Relaxed structures from a DFT study of an ordered monolayer of the sulfonic acid C8H18O3S (R-SO3H → RSO3* + H*, R = octyl, H* on a surface anion) on bare hexagonal La2O3(0001)

They can include metastable forms, forms that only their symmetry keeps from distorting, and reference structures, such as a clean host or a free molecule. Many lattices were held, and may come from another functional. Learned potentials proposed many of the starting structures, and made any amorphous part.

A slab (16 C, 36 H, 12 La, 24 O and 2 S atoms), relaxed in rev-vdW-DF2 with the first 15 atoms held:
90
Lattice="-5.893 -3.4023 0 0 -6.8046 0 0 0 42" pbc="T T F"
O -1.966 -5.671 1
O -3.93 -2.269 1
O -0.001 -2.269 1
La -3.93 -4.537 1.603
La -0.001 -4.537 1.603
La -1.965 -1.135 1.603
O -3.931 -6.804 3.106
O -0.002 -6.804 3.106
O -1.966 -3.402 3.106
La -1.969 -5.674 4.585
La -3.933 -2.271 4.585
La -0.005 -2.271 4.585
O -3.933 -4.539 5.241
O -0.004 -4.539 5.241
O -1.968 -1.137 5.241
O -3.928 -8.993 7.053
O -1.905 -5.703 7.055
O -0.066 -2.311 7.064
La -5.89 -7.958 7.702
La -1.957 -7.933 7.745
La -3.965 -4.574 7.703
O -2.363 -3.384 9.033
O -5.516 -3.544 9.346
O -3.724 -6.464 9.392
H -1.555 -3.556 9.606
O -0.232 -4.262 10.196
La -3.972 -8.912 10.655
O -1.834 -1.293 10.704
La -1.877 -5.821 10.868
La -5.647 -5.506 11.011
O -3.631 -4.371 11.672
O -5.629 -9.466 12.498
H -3.39 -4.111 12.587
O -4.811 -7.21 12.799
O -1.284 -4.279 13.07
S -5.824 -8.19 13.248
O -2.958 -2.232 13.314
O -2.283 -6.683 13.351
O -0.587 -1.654 13.485
S -1.973 -1.248 13.777
H -5.426 -3.885 14.915
C -5.619 -8.542 15.012
H -3.901 -3.047 14.983
H -5.114 -7.647 15.411
H -0.766 -5.126 15.377
C -4.917 -3.037 15.395
C -2.077 -7.99 15.581
H -3.143 -7.877 15.828
H -1.939 -3.311 15.849
H -1.571 -7.058 15.874
H -0.402 -2.466 15.865
C -1.44 -2.404 16.228
H -4.665 -5.375 16.869
H -3.138 -4.518 16.879
C -4.87 -3.221 16.914
H -0.001 -6.622 17.336
C -4.149 -4.51 17.322
H -4.368 -9.158 17.384
C -1.449 -2.398 17.76
H -5.6 -7.058 17.93
H -1.222 -4.536 17.926
H -2.485 -2.356 18.136
H -0.963 -1.479 18.133
C -0.737 -3.628 18.327
H -3.807 -6.865 18.781
H -2.29 -5.984 18.787
C -4.043 -4.71 18.833
C -3.303 -5.989 19.23
H -5.055 -4.717 19.277
H -3.536 -3.839 19.285
H -4.832 -8.385 19.943
H -0.452 -5.864 19.936
C -0.689 -3.717 19.855
H -1.716 -3.698 20.262
H -0.199 -2.816 20.265
C -5.856 -8.371 20.357
H -2.95 -8.356 20.716
H -1.426 -7.466 20.722
C -3.193 -6.188 20.741
C -2.449 -7.465 21.125
H -4.203 -6.197 21.182
H -2.69 -5.314 21.188
C -5.789 -8.498 21.883
H -5.549 -3.866 21.994
H -4.016 -2.972 22.004
H -2.38 -7.591 22.218
H -5.293 -7.605 22.304
H -0.92 -5.088 22.297
C -5.058 -2.951 22.361
H -5.034 -3.005 23.461

A slab (16 C, 36 H, 12 La, 24 O and 2 S atoms), relaxed in rev-vdW-DF2 with the first 15 atoms held:
90
Lattice="-5.893 -3.4023 0 0 -6.8046 0 0 0 42" pbc="T T F"
O -1.966 -5.671 1
O -3.93 -2.269 1
O -0.001 -2.269 1
La -3.93 -4.537 1.603
La -0.001 -4.537 1.603
La -1.965 -1.135 1.603
O -3.931 -6.804 3.106
O -0.002 -6.804 3.106
O -1.966 -3.402 3.106
La -1.969 -5.674 4.585
La -3.933 -2.271 4.585
La -0.005 -2.271 4.585
O -3.933 -4.539 5.241
O -0.004 -4.539 5.241
O -1.968 -1.137 5.241
O -3.919 -9.018 7.04
O -1.936 -5.69 7.013
O -0.036 -2.294 7.053
La -1.953 -7.929 7.717
La -3.982 -4.569 7.698
La -0.018 -4.554 7.694
O -2.272 -3.561 9.029
O -5.662 -10.02 9.195
O -3.631 -6.653 9.276
H -1.578 -3.339 9.705
La -4.036 -8.873 10.555
O -0.184 -4.138 10.574
O -1.681 -1.438 10.607
La -1.866 -5.875 10.688
La -5.762 -5.583 11.632
O -3.661 -4.344 11.551
H -3.383 -4.116 12.472
O -5.661 -9.464 12.603
O -3.35 -7.464 12.636
O -1.897 -5.233 13.355
O -5.837 -7.205 13.61
S -0.452 -5.182 13.597
O -1.244 -1.335 13.691
S -2.716 -8.172 13.792
O -3.228 -2.721 13.978
H -4.276 -7.117 15.14
H -2.756 -6.232 15.101
C -3.188 -7.231 15.241
H -4.929 -9.299 15.304
H -0.56 -6.791 15.293
C -0.127 -5.784 15.25
H -1.775 -4.699 16.167
H -0.256 -3.822 16.162
C -0.685 -4.83 16.306
C -2.807 -7.869 16.574
H -3.229 -2.084 16.643
H -1.711 -1.189 16.652
H -4.418 -6.873 17.612
H -2.914 -5.982 17.626
C -3.328 -7 17.724
C -0.389 -5.322 17.724
H -5.193 -8.849 17.852
H -0.813 -6.33 17.869
H -2.018 -4.246 18.663
H -0.493 -3.37 18.658
C -0.927 -4.379 18.801
C -3.026 -7.534 19.124
H -3.457 -8.548 19.242
H -1.933 -7.666 19.25
H -4.651 -6.478 20.079
H -3.138 -5.601 20.083
C -3.565 -6.609 20.217
C -0.647 -4.861 20.224
H -5.453 -8.394 20.362
H -1.076 -5.867 20.363
H -2.281 -3.789 21.16
H -0.757 -2.91 21.162
C -1.19 -3.921 21.3
C -3.289 -7.09 21.641
H -3.722 -8.1 21.784
H -2.198 -7.22 21.786
H -4.923 -6.013 22.555
H -3.409 -5.138 22.556
C -3.839 -6.141 22.707
C -0.913 -4.404 22.725
H -5.721 -7.937 22.86
H -1.342 -5.41 22.858
H -2.553 -3.341 23.7
H -1.017 -2.453 23.701
C -1.46 -3.459 23.794
C -3.568 -6.612 24.135
H -4.022 -7.599 24.323
H -2.486 -6.711 24.324
H -1.248 -3.826 24.81
H -3.975 -5.91 24.879

A slab (16 C, 36 H, 12 La, 24 O and 2 S atoms), relaxed in rev-vdW-DF2 with the first 15 atoms held:
90
Lattice="-5.893 -3.4023 0 0 -6.8046 0 0 0 42" pbc="T T F"
O -1.966 -5.671 1
O -3.93 -2.269 1
O -0.001 -2.269 1
La -3.93 -4.537 1.603
La -0.001 -4.537 1.603
La -1.965 -1.135 1.603
O -3.931 -6.804 3.106
O -0.002 -6.804 3.106
O -1.966 -3.402 3.106
La -1.969 -5.674 4.585
La -3.933 -2.271 4.585
La -0.005 -2.271 4.585
O -3.933 -4.539 5.241
O -0.004 -4.539 5.241
O -1.968 -1.137 5.241
O -1.93 -5.702 7.02
O -3.918 -8.998 7.051
O -0.044 -2.3 7.052
La -3.982 -4.567 7.699
La -0.024 -4.557 7.696
La -1.943 -1.129 7.727
O -2.28 -3.555 9.006
O -5.614 -3.258 9.214
O -3.664 -6.561 9.332
H -1.562 -3.376 9.673
La -4.003 -8.853 10.532
O -0.182 -4.129 10.476
O -1.674 -1.412 10.503
La -1.853 -5.848 10.699
La -5.697 -5.535 11.447
O -3.609 -4.288 11.555
H -3.351 -4.055 12.48
O -5.571 -9.373 12.555
O -3.254 -7.385 12.568
O -1.801 -5.133 13.306
O -5.742 -7.094 13.507
S -0.354 -5.07 13.533
O -1.138 -1.244 13.595
S -2.605 -8.084 13.724
O -3.123 -2.629 13.928
H -2.645 -6.131 15.019
H -4.165 -7.011 15.054
H -4.828 -9.168 15.249
C -3.077 -7.129 15.165
H -0.458 -6.661 15.236
C -0.027 -5.653 15.189
H -1.681 -4.562 16.082
H -0.164 -3.684 16.079
C -0.593 -4.69 16.231
C -2.71 -7.749 16.51
H -3.132 -1.962 16.591
H -1.614 -1.067 16.602
H -4.331 -6.733 17.511
H -2.827 -5.843 17.527
C -3.243 -6.859 17.639
C -0.308 -5.166 17.656
H -5.114 -8.693 17.796
H -0.736 -6.171 17.811
H -1.946 -4.075 18.561
H -0.42 -3.2 18.558
C -0.856 -4.207 18.713
C -2.959 -7.364 19.054
H -3.394 -8.374 19.189
H -1.868 -7.494 19.197
H -4.595 -6.285 19.964
H -3.081 -5.41 19.968
C -3.511 -6.414 20.119
C -0.592 -4.665 20.146
H -5.4 -8.196 20.299
H -1.024 -5.668 20.299
H -2.236 -3.575 21.042
H -0.712 -2.696 21.042
C -1.146 -3.704 21.198
C -3.255 -6.862 21.558
H -3.692 -7.868 21.719
H -2.166 -6.991 21.72
H -4.898 -5.76 22.424
H -3.382 -4.888 22.424
C -3.817 -5.886 22.594
C -0.884 -4.158 22.634
H -5.693 -7.688 22.783
H -1.315 -5.16 22.783
H -2.534 -3.076 23.572
H -0.998 -2.188 23.572
C -1.442 -3.192 23.679
C -3.566 -6.322 24.036
H -4.027 -7.303 24.243
H -2.488 -6.421 24.242
H -1.241 -3.54 24.704
H -3.98 -5.6 24.757

A slab (16 C, 36 H, 12 La, 24 O and 2 S atoms), relaxed in rev-vdW-DF2 with the first 15 atoms held:
90
Lattice="-5.893 -3.4023 0 0 -6.8046 0 0 0 42" pbc="T T F"
O -1.966 -5.671 1
O -3.93 -2.269 1
O -0.001 -2.269 1
La -3.93 -4.537 1.603
La -0.001 -4.537 1.603
La -1.965 -1.135 1.603
O -3.931 -6.804 3.106
O -0.002 -6.804 3.106
O -1.966 -3.402 3.106
La -1.969 -5.674 4.585
La -3.933 -2.271 4.585
La -0.005 -2.271 4.585
O -3.933 -4.539 5.241
O -0.004 -4.539 5.241
O -1.968 -1.137 5.241
O -3.927 -9.007 7.054
O -1.894 -5.71 7.054
O -0.07 -2.304 7.064
La -5.883 -7.937 7.746
La -1.98 -7.926 7.701
La -3.979 -4.551 7.702
O -2.149 -3.755 9.036
O -3.862 -6.41 9.345
O -5.492 -3.396 9.389
H -1.89 -2.968 9.605
O -1.838 -1.47 10.195
La -1.844 -5.79 10.657
O -0.069 -4.35 10.701
La -4.011 -8.929 10.862
La -5.625 -5.545 11.008
O -3.637 -4.368 11.673
O -3.149 -6.955 12.499
H -3.295 -4.287 12.59
O -0.785 -0.571 12.799
O -2.375 -2.386 13.06
S -2.14 -7.765 13.244
O -4.957 -8.852 13.346
O -1.44 -4.858 13.31
O -5.648 -6.496 13.484
S -0.096 -4.497 13.774
H -4.103 -6.176 14.91
C -2.342 -7.419 15.009
H -2.615 -5.276 14.984
H -2.851 -8.327 15.372
H -1.314 -7.43 15.409
C -3.116 -6.161 15.394
C -0.094 -4.625 15.578
H -0.528 -5.605 15.821
H -1.869 -3.445 15.844
H -4.928 -8.053 15.872
H -0.371 -2.534 15.865
C -0.835 -3.466 16.226
C -3.257 -6.029 16.912
H -5.019 -4.773 16.86
H -3.513 -3.881 16.877
H -3.769 -6.916 17.332
C -4.014 -4.761 17.317
H -2.256 -6.029 17.386
C -0.838 -3.479 17.757
H -2.573 -2.208 17.917
H -1.051 -1.341 17.93
H -5.694 -6.922 18.133
H -1.323 -4.396 18.131
C -1.547 -2.246 18.323
H -5.883 -10.083 18.768
H -4.358 -9.218 18.783
C -4.142 -4.569 18.828
C -4.875 -3.285 19.222
H -4.661 -5.439 19.269
H -3.136 -4.572 19.285
H -3.341 -7.68 19.927
H -1.817 -6.818 19.94
C -1.606 -2.163 19.851
H -2.11 -3.059 20.253
H -0.583 -2.195 20.265
C -2.322 -7.709 20.351
H -5.212 -7.725 20.717
H -0.855 -5.19 20.699
C -4.999 -3.091 20.733
C -5.729 -8.611 21.114
H -5.519 -3.96 21.171
H -3.993 -3.098 21.185
C -2.403 -7.589 21.877
H -4.157 -6.284 21.984
H -2.61 -5.414 22.004
H -5.81 -8.49 22.207
H -2.915 -8.478 22.288
H -1.383 -0.809 22.301
C -3.12 -6.324 22.356
H -3.16 -6.28 23.455

A slab (16 C, 36 H, 16 La, 30 O and 2 S atoms), relaxed in rev-vdW-DF2 with the first 20 atoms held:
100
Lattice="-7.8573 0 0 0 -6.8046 0 0 0 42" pbc="T T F"
O -5.894 -5.671 1
O -1.966 -5.671 1
O -3.93 -2.268 1
O -0.001 -2.268 1
La -3.93 -4.537 1.603
La -0.001 -4.537 1.603
La -5.894 -1.135 1.603
La -1.965 -1.135 1.603
O -5.895 -3.402 3.106
O -1.966 -3.402 3.106
O -3.931 0 3.106
O -0.002 0 3.106
La -5.898 -5.674 4.585
La -1.969 -5.674 4.585
La -3.933 -2.271 4.585
La -0.005 -2.271 4.585
O -3.933 -4.539 5.241
O -0.004 -4.539 5.241
O -5.897 -1.137 5.241
O -1.969 -1.137 5.241
O -1.996 -5.623 6.987
O -7.792 -2.211 7.013
O -5.908 -5.717 7.154
O -3.978 -2.349 7.185
La -3.925 -4.64 7.747
La -0.063 -4.476 7.743
La -5.889 -1.157 7.745
La -1.93 -1.102 7.688
O -3.4 -0.237 9.245
O -1.733 -3.105 9.32
O -6.484 -3.54 9.412
O -0.349 -6.453 9.485
O -4.077 -4.578 10.208
O -5.869 -0.961 10.321
La -3.923 -2.247 10.495
La -7.854 -2.117 10.75
La -6.135 -5.528 10.832
La -2.126 -5.642 10.853
O -2.188 -1.127 11.717
O -0.166 -4.277 11.829
O -2.906 -3.699 12.619
O -5.284 -3.17 12.676
H -2.101 -1.394 12.657
H -0.435 -4.37 12.766
O -7.255 -0.219 12.756
O -4.553 -5.466 13.125
S -4.211 -4.033 13.243
O -1.417 -6.001 13.7
S -0.333 -0.174 13.924
O -0.801 -1.525 14.257
H -3.312 -1.637 14.367
H -6.949 -4.275 14.864
C -3.996 -3.606 14.96
H -4.959 -1.675 15.01
C -3.945 -2.089 15.146
H -6.211 -6.633 15.169
H -3.045 -4.094 15.234
C -7.265 -6.373 15.356
H -4.812 -4.078 15.525
C -7.452 -4.884 15.639
H -0.665 -4.628 15.57
H -2.749 -6.535 15.886
H -7.638 -0.178 16.196
C -3.368 -1.704 16.507
H -6.426 -2.473 16.577
H -2.343 -2.114 16.579
H -4.341 -6.581 16.654
C -3.315 -0.191 16.717
C -6.934 -4.524 17.035
H -5.89 -4.873 17.157
H -0.19 -2.678 17.231
C -7.002 -3.028 17.341
H -3.954 -2.174 17.32
H -2.115 -4.584 17.541
H -7.519 -5.084 17.79
C -2.698 -6.607 18.061
H -1.659 -0.187 18.109
C -2.692 -5.103 18.331
H -3.726 -4.713 18.253
H -5.855 -0.665 18.251
C -6.477 -2.679 18.734
H -5.45 -3.08 18.846
H -7.487 -0.774 18.925
H -3.243 -0.314 18.878
C -6.46 -1.179 19.023
H -1.628 -2.663 19.22
H -7.085 -3.196 19.5
C -2.119 -4.737 19.701
H -1.074 -5.096 19.762
H -5.252 -5.614 19.906
C -2.169 -3.237 19.99
H -3.211 -2.874 19.998
C -5.912 -0.828 20.407
H -2.674 -5.286 20.485
H -4.896 -1.252 20.511
H -6.877 -5.687 20.622
C -5.867 -6.127 20.665
H -1.724 -2.993 20.968
H -6.529 -1.323 21.179
H -5.443 -5.894 21.654

A slab (16 C, 36 H, 16 La, 30 O and 2 S atoms), relaxed in rev-vdW-DF2 with the first 20 atoms held:
100
Lattice="-7.8573 0 0 0 -6.8046 0 0 0 42" pbc="T T F"
O -5.894 -5.671 1
O -1.966 -5.671 1
O -3.93 -2.268 1
O -0.001 -2.268 1
La -3.93 -4.537 1.603
La -0.001 -4.537 1.603
La -5.894 -1.135 1.603
La -1.965 -1.135 1.603
O -5.895 -3.402 3.106
O -1.966 -3.402 3.106
O -3.931 0 3.106
O -0.002 0 3.106
La -5.898 -5.674 4.585
La -1.969 -5.674 4.585
La -3.933 -2.271 4.585
La -0.005 -2.271 4.585
O -3.933 -4.539 5.241
O -0.004 -4.539 5.241
O -5.897 -1.137 5.241
O -1.969 -1.137 5.241
O -3.933 -2.29 6.973
O -0.005 -2.3 6.957
O -5.89 -5.624 7.242
O -1.977 -5.624 7.246
La -5.912 -1.179 7.705
La -1.956 -1.178 7.705
La -3.934 -4.452 7.771
La -0.004 -4.468 7.764
O -5.886 -2.992 9.262
O -1.981 -2.985 9.264
O -3.94 -0.461 9.411
O -0.003 -0.534 9.38
O -0.006 -4.785 10.204
O -3.931 -4.692 10.315
La -5.874 -5.877 10.737
La -1.99 -5.876 10.742
La -0.005 -2.458 10.718
La -3.934 -2.396 10.693
O -5.894 -1.306 11.813
O -1.974 -1.306 11.814
O -3.933 -6.037 12.605
O -6.626 -4.104 12.684
O -1.229 -4.095 12.691
O -0.007 -6.205 12.824
H -5.873 -1.111 12.778
H -1.999 -1.113 12.779
S 0 -4.778 13.197
S -3.936 -6.223 14.102
H -4.821 -4.069 14.239
H -3.035 -4.077 14.237
O -5.183 -0.058 14.539
O -2.699 -0.07 14.545
C -3.93 -4.529 14.699
H -6.929 -2.604 14.811
H -0.842 -2.573 14.808
C -7.849 -4.558 14.961
H -6.96 -5.106 15.319
H -0.897 -5.075 15.324
C -7.823 -3.06 15.274
H -3.011 -2.386 16.04
H -4.762 -2.349 16.04
C -3.926 -4.341 16.212
C -3.896 -2.841 16.524
H -6.907 -0.807 16.503
H -0.819 -0.782 16.504
H -4.821 -4.815 16.658
H -3.051 -4.849 16.658
C -7.819 -2.747 16.77
C -7.797 -1.235 17.004
H -6.941 -3.217 17.252
H -0.855 -3.19 17.251
H -4.743 -0.523 17.7
H -2.982 -0.544 17.705
C -3.888 -2.481 18.009
H -6.896 -5.701 18.209
H -0.808 -5.695 18.206
C -3.869 -0.966 18.217
H -4.776 -2.916 18.509
H -3.008 -2.937 18.505
C -7.79 -0.85 18.482
C -7.783 -6.143 18.706
H -6.906 -1.296 18.977
H -0.817 -1.288 18.985
H -4.733 -5.39 19.3
H -2.97 -5.403 19.31
C -3.868 -0.526 19.68
C -3.858 -5.808 19.831
H -6.904 -3.768 19.955
H -0.824 -3.775 19.951
C -7.786 -5.752 20.185
H -2.987 -0.954 20.198
H -4.756 -0.943 20.196
C -7.792 -4.241 20.409
H -6.902 -6.199 20.676
H -0.81 -6.205 20.674
C -3.864 -5.33 21.281
H -3.854 -4.229 21.343
H -7.795 -3.986 21.48
H -4.76 -5.687 21.814
H -2.982 -5.704 21.828

A slab (16 C, 36 H, 16 La, 30 O and 2 S atoms), relaxed in rev-vdW-DF2 with the first 20 atoms held:
100
Lattice="-7.8573 0 0 0 -6.8046 0 0 0 42" pbc="T T F"
O -5.894 -5.671 1
O -1.966 -5.671 1
O -3.93 -2.268 1
O -0.001 -2.268 1
La -3.93 -4.537 1.603
La -0.001 -4.537 1.603
La -5.894 -1.135 1.603
La -1.965 -1.135 1.603
O -5.895 -3.402 3.106
O -1.966 -3.402 3.106
O -3.931 0 3.106
O -0.002 0 3.106
La -5.898 -5.674 4.585
La -1.969 -5.674 4.585
La -3.933 -2.271 4.585
La -0.005 -2.271 4.585
O -3.933 -4.539 5.241
O -0.004 -4.539 5.241
O -5.897 -1.137 5.241
O -1.969 -1.137 5.241
O -5.835 -5.624 7.021
O -0.067 -2.223 7.01
O -2.009 -5.726 7.149
O -3.895 -2.327 7.12
La -7.828 -4.511 7.692
La -5.922 -1.122 7.692
La -3.935 -4.557 7.761
La -1.975 -1.17 7.758
O -7.6 -6.602 9.315
O -1.465 -3.632 9.32
O -6.162 -3.173 9.295
O -4.461 -0.263 9.345
O -2.041 -1.068 10.326
O -3.903 -4.462 10.369
La -5.868 -5.646 10.683
La -1.876 -5.565 10.734
La -0.024 -2.177 10.666
La -3.982 -2.184 10.803
O -7.748 -4.379 11.693
O -5.908 -1.079 11.756
O -0.646 -0.011 12.638
H -7.822 -4.401 12.666
H -5.871 -1.065 12.731
O -2.784 -4.737 13.043
O -5.118 -5.544 13.204
O -4.642 -3.15 13.223
O -0.905 -2.336 13.248
O -2.866 -0.85 13.312
S -1.417 -0.969 13.477
S -4.142 -4.494 13.566
H -6.743 -0.31 14.633
H -1.216 -6.234 15.216
H -1.998 -3.774 15.178
C -0.975 -0.505 15.152
C -3.975 -4.601 15.347
H -7.179 -1.874 15.353
C -7.354 -0.785 15.421
H -3.774 -5.672 15.52
H -4.963 -4.356 15.773
H -1.637 -1.064 15.832
C -2.844 -3.729 15.888
H -3.173 -2.676 15.915
H -4.801 -0.583 16.304
H -6.889 -5.961 16.772
C -6.887 -0.264 16.781
H -0.302 -3.695 16.903
C -5.493 -0.777 17.146
H -2.229 -5.288 17.253
C -2.37 -4.19 17.27
H -5.534 -1.879 17.252
H -7.602 -0.565 17.573
C -1.055 -3.541 17.703
H -1.186 -2.447 17.793
H -3.153 -3.997 18.03
H -2.854 -0.564 18.025
H -4.867 -5.869 18.311
C -4.942 -0.163 18.431
H -6.275 -3.759 18.612
C -3.582 -0.723 18.846
H -0.436 -5.201 18.939
C -0.514 -4.1 19.019
H -3.663 -1.82 18.972
H -5.667 -0.328 19.254
C -7.008 -3.533 19.413
H -7.067 -2.428 19.469
H -1.241 -3.904 19.83
H -0.942 -0.605 19.777
H -2.919 -5.818 19.987
C -3.035 -0.103 20.131
H -4.363 -3.762 20.34
C -1.702 -0.709 20.569
H -6.434 -5.182 20.686
C -6.484 -4.078 20.741
H -1.809 -1.785 20.786
H -3.781 -0.225 20.939
C -5.111 -3.519 21.115
H -5.144 -2.421 21.212
H -7.211 -3.843 21.541
H -1.308 -0.22 21.474
H -4.747 -3.931 22.069

A slab (16 C, 36 H, 20 La, 36 O and 2 S atoms), relaxed in rev-vdW-DF2 with the first 25 atoms held:
110
Lattice="-9.8216 3.4023 0 0 -6.8046 0 0 0 42" pbc="T T F"
O -1.966 -5.671 1
O -7.859 -2.269 1
O -3.93 -2.269 1
O -0.001 -2.269 1
O -5.894 1.134 1
La -3.93 -4.537 1.603
La -0.001 -4.537 1.603
La -5.894 -1.135 1.603
La -1.965 -1.135 1.603
La -7.858 2.267 1.603
O -5.895 -3.402 3.106
O -1.966 -3.402 3.106
O -7.859 0 3.106
O -3.931 0 3.106
O -0.002 0 3.106
La -1.969 -5.674 4.585
La -7.862 -2.271 4.585
La -3.933 -2.271 4.585
La -0.005 -2.271 4.585
La -5.898 1.131 4.585
O -3.933 -4.539 5.241
O -0.004 -4.539 5.241
O -5.897 -1.137 5.241
O -1.968 -1.137 5.241
O -7.861 2.265 5.241
O -0.054 -2.318 6.97
O -5.801 1.063 7.015
O -1.959 -5.618 7.059
O -3.973 -2.233 7.083
O -7.862 -2.238 7.193
La -3.931 -4.508 7.729
La -0.025 -4.498 7.707
La -5.907 -1.116 7.75
La -1.944 -1.107 7.727
La -7.841 2.173 7.681
O -7.895 0.244 9.182
O -6.001 -3.8 9.252
O -2.184 -2.985 9.317
O -9.617 2.877 9.257
O -3.591 0.215 9.429
O -0.188 -4.741 10.201
O -5.923 -1.213 10.434
La -7.921 -2.354 10.464
La -9.755 0.983 10.628
La -3.891 -2.23 10.807
La -5.817 1.124 10.773
La -2.121 -5.639 11.028
O -3.971 -4.388 11.487
O -1.767 -1.181 11.719
O -7.852 2.34 11.702
O -8.409 -0.805 12.478
H -1.768 -1.255 12.694
O -4.115 -0.366 12.7
H -7.76 2.302 12.675
O -0.907 -3.626 12.962
O -0.163 -5.934 13.267
S -9.594 -1.114 13.331
O -6.105 0.831 13.395
S -5.103 -0.171 13.816
H -3.326 -4.565 14.079
H -8.288 1.145 14.235
O -5.649 -1.433 14.298
C -3.863 -4.763 15.023
H -4.802 -4.186 14.965
C -9.066 -0.706 14.986
H -8.131 -1.277 15.116
C -8.829 0.798 15.129
H -3.263 -0.055 15.245
C -4.177 0.556 15.165
H -9.793 1.332 15.163
H -2.267 -2.489 15.325
H -7.185 -3.834 15.501
H -0.013 -4.496 15.673
H -4.79 0.364 16.062
H -2.065 -4.853 16.221
C -3.027 -4.305 16.22
C -2.765 -2.801 16.264
H -3.734 -2.269 16.289
H -7.028 0.577 16.29
C -7.976 1.143 16.349
C -7.674 2.64 16.439
H -8.626 -3.603 16.503
H -1.181 -0.518 16.69
H -6.055 -1.931 16.837
H -3.536 -4.603 17.159
H -8.476 0.805 17.278
H -0.941 -2.926 17.424
H -5.821 -4.344 17.539
C -1.915 -2.402 17.471
C -6.785 -3.807 17.63
C -1.673 -0.9 17.607
H -2.645 -0.377 17.673
C -6.514 -2.309 17.771
H -7.477 -1.772 17.88
H -0.098 -5.425 18.074
H -4.913 -0.036 18.255
H -2.404 -2.771 18.394
H -7.251 -4.182 18.563
H -4.648 -2.492 18.845
C -0.827 -0.533 18.828
H -9.676 2.347 18.767
C -0.6 -5.834 18.968
C -5.619 -1.976 18.966
H -1.555 -5.296 19.083
C -5.387 -0.476 19.148
H -6.339 0.056 19.309
H -1.324 -0.92 19.738
H -9.792 -2.192 19.839
H -6.071 -2.393 19.885
H -4.733 -0.264 20.009

A slab (16 C, 36 H, 20 La, 36 O and 2 S atoms), relaxed in rev-vdW-DF2 with the first 25 atoms held:
110
Lattice="-9.8216 3.4023 0 0 -6.8046 0 0 0 42" pbc="T T F"
O -1.966 -5.671 1
O -7.859 -2.269 1
O -3.93 -2.269 1
O -0.001 -2.269 1
O -5.894 1.134 1
La -3.93 -4.537 1.603
La -0.001 -4.537 1.603
La -5.894 -1.135 1.603
La -1.965 -1.135 1.603
La -7.858 2.267 1.603
O -5.895 -3.402 3.106
O -1.966 -3.402 3.106
O -7.859 0 3.106
O -3.931 0 3.106
O -0.002 0 3.106
La -1.969 -5.674 4.585
La -7.862 -2.271 4.585
La -3.933 -2.271 4.585
La -0.005 -2.271 4.585
La -5.898 1.131 4.585
O -3.933 -4.539 5.241
O -0.004 -4.539 5.241
O -5.897 -1.137 5.241
O -1.968 -1.137 5.241
O -7.861 2.265 5.241
O -2.004 -5.697 6.995
O -7.836 -2.309 6.988
O -3.877 -2.262 7.06
O -5.939 1.153 7.075
O -0.008 -2.215 7.271
La -0.002 -4.589 7.727
La -3.934 -4.549 7.693
La -5.895 -1.159 7.708
La -1.993 -1.071 7.744
La -7.839 2.315 7.737
O -5.64 -3.192 9.25
O -9.81 -2.91 9.32
O -4.179 0.102 9.25
O -1.983 -3.861 9.385
O -7.876 -0.5 9.357
O -1.886 -1.237 10.225
O -7.84 2.116 10.225
La -7.911 -2.405 10.712
La -3.85 -2.438 10.694
La -0.011 -2.413 10.677
La -5.839 1.057 10.725
La -2.056 -5.766 10.802
O -4.015 -4.597 11.458
O -5.859 -1.251 11.676
O -9.812 -1.246 11.832
H -5.913 -1.237 12.652
O -9.27 2.461 12.668
H -0.055 -4.544 12.802
O -1.81 -2.676 12.753
O -3.145 -0.638 12.813
O -7.168 1.221 12.97
O -7.298 -3.167 13.441
H -4.484 -3.037 13.459
S -8.005 2.346 13.453
S -2.523 -1.712 13.649
C -3.884 -2.673 14.312
H -9.73 0.293 14.423
H -2.682 -4.45 14.544
H -5.033 1.636 14.574
O -1.741 -1.212 14.765
H -4.499 -1.973 14.903
H -8.09 -0.215 14.906
C -3.41 -3.868 15.136
C -8.479 1.902 15.114
C -8.934 0.443 15.174
H -9.288 2.594 15.391
C -4.59 -4.769 15.505
H -7.591 2.086 15.741
H -0.678 -5.12 15.832
H -5.835 -0.41 15.812
H -3.41 0.277 15.948
H -5.376 -4.158 15.989
H -2.889 -3.513 16.044
C -4.207 0.877 16.424
H -8.871 -2.008 16.458
C -9.483 0.061 16.548
C -9.799 -1.432 16.642
H -0.568 -2.746 16.753
C -5.401 -0.019 16.756
H -6.626 -2.494 16.969
H -6.201 0.591 17.222
H -4.23 -1.773 17.254
H -1.367 -0.322 17.28
H -8.747 0.327 17.333
H -3.775 1.274 17.364
C -5.066 -1.186 17.684
C -6.257 -2.109 17.94
C -0.573 -5.241 17.989
H -1.54 -4.721 18.13
C -0.78 0.057 18.138
H -9.618 2.95 18.085
H -7.09 -1.518 18.365
H -5.108 -3.89 18.465
H -4.69 -0.792 18.648
H -2.249 -2.251 18.765
H -9.738 -1.477 18.806
C -5.931 -3.277 18.87
H -6.803 -3.937 19.015
C -1.478 -0.328 19.443
H -2.463 0.174 19.483
H -0.69 -2.356 19.61
C -1.662 -1.836 19.601
H -5.615 -2.916 19.863
H -0.9 0.069 20.298
H -2.187 -2.089 20.535
